formula & case & functional & remark & result \\
\hline
antiparallel bilayer of GaSe-type AlS on H-MoTe2 in AbA BaaB stacking & atomic planes listed from the bottom, A/B/C for anions, layers strained to share one in-plane unit cell & optB86b-vdW & not checked against measurements; sensitive to the choice of valence shells & interlayer spacing between the facing atomic planes 3.361 Å \\
the gas-phase dissociation SiBr(NMe2)⁻ → Si(NMe2) + Br⁻ & - & ωB97M-V//ωB97X-D3(BJ) & not checked against measurements & dissociation energy at 0 K 0.93 eV \\
Σ35 (513)[11-2] symmetric tilt grain boundary in diamond-cubic Si & - & PBEsol & not checked against measurements & grain boundary energy 0.384 J/m² \\
GeHCl⁺ + F + 2e⁻ channel in electron ionization of gaseous GeHFCl & - & PBE0-D3(BJ)//ωB97X-D3(BJ) & not checked against measurements & thermochemical threshold energy at 0 K 13.08 eV \\